DFT results

| compound | symmetry | functional | lowest zone-center optical phonon frequency (negative if imaginary) [1/cm] |
|---|---|---|---|
| HfV6Ge6 | P6/mmm, No. 191 | DFT (PBEsol) | 100.0 |
| Ta2VFe | Fm-3m, No. 225 | MACE-MPA-0 (machine-learned potential) | 138.9 |